[SevenNet-l3i5 (machine-learned potential)] LaSc₄P₄As [Imm2]: bulk modulus K = 87 GPa
[SevenNet-l3i5 (machine-learned potential)] Ni₂PbO₄ [Fd3̄m]: bulk modulus K = 142 GPa
[HSE12] PdNi₂InSb [P3m1]: bulk modulus K = 136 GPa
[PBEsol] Y₄N₂BrCl₅ [Cm]: bulk modulus K = 26 GPa
[MACE-MPA-0 (machine-learned potential)] CaSnWO6 [P312]: bulk modulus K = 100 GPa
[PBEsol] Cd₇Sn [Fm3̄m]: bulk modulus K = 57 GPa
[HSE06] SrFeCoP2 [I-4m2]: bulk modulus K = 104 GPa
[PET-MAD-S 1.6 (machine-learned potential)] ZrCuAl₂ [P4/mmm]: bulk modulus K = 106 GPa
[r²SCAN] Ca₂PtPd [Fm3̄m]: bulk modulus K = 71 GPa
[PET-OMat-S (machine-learned potential)] CuHfN₂ [I4₁/amd]: bulk modulus K = 177 GPa
[PET-MAD-S 1.6 (machine-learned potential)] CaInO6I [P312]: bulk modulus K = 97 GPa
[PET-OMat-S (machine-learned potential)] TiNiAg [I4mm]: bulk modulus K = 132 GPa
[SevenNet-l3i5 (machine-learned potential)] TiNbCo₄Al₂ [Pmm2]: bulk modulus K = 184 GPa
[PET-OMat-S (machine-learned potential)] CdVO3 [Cmcm]: bulk modulus K = 95 GPa
[PBEsol] Ta₂Nb₅ [I4/mmm]: bulk modulus K = 190 GPa
[LDA+U] SrCoO₆Br [P312]: bulk modulus K = 128 GPa